DFT results

At the DFT-PBEsol level, ordered K1.75Na0.25Se (space group P-43m) shows an electron effective mass m* of 0.31 m₀. According to EV93, Mg2In3GaO8 (space group R-3m) has an electron effective mass m* of 0.29 m₀. At the DFT (LDA) level, Ca2TeH2 (space group I4/mmm) shows an electron effective mass m* of 0.41 m₀. At the DFT-r2SCAN level, CoKSe2 (space group R3m) shows an electron effective mass m* of 0.45 m₀. According to DFT-r2SCAN, ordered Ba0.5Sr0.5Si4O9 (space group P312) has an electron effective mass m* of 0.56 m₀. At the DFT-PBEsol level, Ga2Al3ScN6 (space group P3m1) shows an electron effective mass m* of 1.01 m₀. According to BLYP, InCs3Cl6 (space group R-3) has an electron effective mass m* of 0.76 m₀. At the MS-PBEl level, LiN3 (space group R-3m) shows an electron effective mass m* of 1.90 m₀. At the DFT-PBEsol level, Cu2LuLaO2Se2 (space group P4mm) shows an electron effective mass m* of 0.23 m₀. According to DFT-PBEsol, ordered Sn0.25Si0.75O2 (space group Pmmm) has an electron effective mass m* of 0.35 m₀. At the DFT-r2SCAN level, LaH2I (space group R-3m) shows an electron effective mass m* of 1.88 m₀. According to DFT-r2SCAN, Cd2MgSTe2 (space group C2) (remark: doubtful) has an electron effective mass m* of 0.12 m₀.